Calculated properties

Formula, Symmetry, Case, Functional, Result
BeSiBiSb, "Cc, #9", -, r2SCAN, E_f 0.16 eV per atom
yttrium cobalt germanide (YCo2Ge2), "I4/mmm, #139", -1.5% biaxial strain in the (001) plane, PBEsol, density of states N(E) averaged over approximately EF ± 0.2 eV 0.536 states/eV per atom; elastic strain energy 4.608 meV/atom; average in-plane stress (σxx + σyy)/2 (tensile > 0) -3.614 GPa